Within PBE, In2GaP3 (Imm2) (remark: doubtful: it includes the strain energy of another functional's geometry) is found to have a formation enthalpy of -0.29 eV per atom.
Within MACE-MPA-0 (machine-learned potential), PtZrS₂Se₂ (No. 156) (remark: doubtful: it includes the strain energy of another functional's geometry) is found to have a formation enthalpy of -0.86 eV per atom.
HfBe₁₂ (No. 139) was studied in PBEsol (remark: doubtful: it includes the strain energy of another functional's geometry), where its formation enthalpy equals -0.15 eV per atom.
Within LDA, ZrAl₂PbO₆ (No. 44) (remark: doubtful: it includes the strain energy of another functional's geometry) is found to have a formation enthalpy of -3.08 eV per atom.
ScNaRbCsF₆ (No. 131) was studied in PBE, where its formation enthalpy equals -3.31 eV per atom.
ZrSSe (No. 156) was studied in optB88-vdW, where its formation enthalpy equals -1.65 eV per atom.
wurtzite indium(III) antimonide (No. 186) was studied in LDA, where its formation enthalpy equals -0.10 eV per atom. As measured, InSb (cubic, F-43m) has a formation enthalpy of -30.5 kJ/mol (298 K).
Within PBE, Pt₃Rh₆TaTi₂ (No. 25) (remark: doubtful: it includes the strain energy of another functional's geometry) is found to have a formation enthalpy of -0.69 eV per atom.